DFT results

With HSE06 on r²SCAN geometries, we obtain for an O atom (bonded to 3 In; 3.35 Å from the defect) at interstitial H (charge +1; as a hydroxyl; nearest metals In at 2.5 Å, In at 2.6 Å, Zn at 2.6 Å, In at 2.7 Å and Zn at 2.7 Å) in amorphous In-Ga-Zn oxide (In:Ga:Zn = 5:1:3) (remark: such values missed their lab check; a learned potential made the glass) a ¹⁷O C_Q of 4.87 MHz.